Simulation summary

formula, symmetry, system, theory, remark, result
Li2PdSb, F-43m, r2SCAN-optimized geometry, GGA-PBEsol, -, ρ₀λ product (constant mean free path approximation) 11.7 ×10⁻¹⁶ Ω m²
interstitial O in amorphous Ga-Zn-O with an Ga/Zn atomic ratio of 5/1, -, "at a site where it rests at charge 0 as a peroxide ion, with O bonded to Ga at 1.89 Å, and O bonded to Ga at 1.93 Å, Ga at 1.96 Å", HSE06 (relaxed in HSE06), "a learned potential made the glass; not checked against measurements, and a related check on crystals missed; the RPA puts such levels lower in energy; one site in one model", transition level ε(0/2−) measured down from the CBM 1.32 eV